DFT results

- Ti7Te [Fm-3m, cubic]: PBEsol V/N 17 A^3/atom
- Ga2AlN2P [Imm2, orthorhombic], +1% biaxial strain in the (010) plane, other dimensions held: HSE06 absorption edge at α = 10 μm⁻¹ 3.773 eV, reflectance (589 nm) 20.73 %, n at 589 nm 2.671, imaginary part of the refractive index at 589 nm 0.022, n at 193 nm 2.831, imaginary part of the refractive index at 193 nm 1.858
- Be2Si2P3Bi [C2, monoclinic]: r2SCAN electron effective mass 0.24 m_0
- SiSb4Se7 [P-3m1]: GW (G0W0@HSE06) (remark: doubtful) calculated minimum direct energy gap 0.326 eV
- TiMo2Si3Ge3 [C2, monoclinic], +2.4% uniaxial strain along [010]: LDA DOS within ~0.2 eV of E_F 0.395 states/eV per atom, elastic strain energy 7.406 meV atom⁻¹, longitudinal stress in uniaxial tension (+) or compression (−) 6.763 GPa
- AgCu2GaS4 [Pmn21, orthorhombic], -3% uniaxial strain along [001], other dimensions held: r2SCAN-L DOS within ~0.4 eV of E_F 0.683 states/eV per atom
- L12 NbRu3 [Pm-3m], -2.4% uniaxial strain along [110]: WC DOS within ~0.2 eV of E_F 1.136 states/eV per atom, mean Fermi velocity ⟨v_F⟩ 4.669 10⁵ m/s
- Na2Ta2Se3S [P3m1, trigonal], -2% biaxial strain in the (0001) plane: PBEsol electron effective mass 0.42 m_0